AlGa3Ru4 (Pmmm, No. 47) was studied in r²SCAN, where its wavelength (dip in reflectance) equals 580 nm and its reflectance (dip in reflectance) equals 23 %.
Y3AuAl3Ge2 (P-62m) was studied in r²SCAN, where its wavelength (dip in reflectance) equals 610 nm and its reflectance (dip in reflectance) equals 50 %.
Ti6CN5 (C2/m, No. 12) was studied in r²SCAN, where its wavelength (dip in reflectance) equals 500 nm and its reflectance (dip in reflectance) equals 16 %.
Within r²SCAN, CuPt2Sr2 (Immm, No. 71) is found to have a wavelength (dip in reflectance) of 430 nm and a reflectance (dip in reflectance) of 39 %.
Within r²SCAN, NiZrB4 (Pbam, No. 55) is found to have a wavelength (dip in reflectance) of 450 nm and a reflectance (dip in reflectance) of 39 %.
AlMo4V5 (P4/mmm, No. 123) was studied in r²SCAN, where its wavelength (dip in reflectance) equals 400 nm and its reflectance (dip in reflectance) equals 54 %.
Within r²SCAN, Ba6Mg5Zn (Cmmm) is found to have a wavelength (dip in reflectance) of 720 nm and a reflectance (dip in reflectance) of 46 %.
Within r²SCAN, ScCu6Ga6 (Immm) is found to have a wavelength (dip in reflectance) of 520 nm and a reflectance (dip in reflectance) of 57 %.
PdFe4Cr (F-43m, No. 216) was studied in r²SCAN, where its wavelength (dip in reflectance) equals 550 nm and its reflectance (dip in reflectance) equals 54 %.
PdGaSb (P42/mmc) was studied in r²SCAN, where its wavelength (dip in reflectance) equals 520 nm and its reflectance (dip in reflectance) equals 58 %.
AlNi6Nb (P-6m2, No. 187) was studied in r²SCAN, where its wavelength (dip in reflectance) equals 480 nm and its reflectance (dip in reflectance) equals 59 %.
Within r²SCAN, OsRuSrP2 (I-4m2, No. 119) is found to have a wavelength (dip in reflectance) of 510 nm and a reflectance (dip in reflectance) of 36 %.
Bi2CuPdBa2 (P-6m2, No. 187) was studied in r²SCAN+rVV10, where its wavelength (dip in reflectance) equals 430 nm and its reflectance (dip in reflectance) equals 28 %.
Mn2SrO6 (P-31m, No. 162) was studied in r²SCAN+U, where its wavelength (dip in reflectance) equals 690 nm and its reflectance (dip in reflectance) equals 10 %.
Sn2Ga3IrLa3 (P-62m, No. 189) was studied in r²SCAN, where its wavelength (dip in reflectance) equals 520 nm and its reflectance (dip in reflectance) equals 49 %.
ZrHfSbP (P63mc, No. 186) was studied in r²SCAN, where its wavelength (dip in reflectance) equals 450 nm and its reflectance (dip in reflectance) equals 42 %.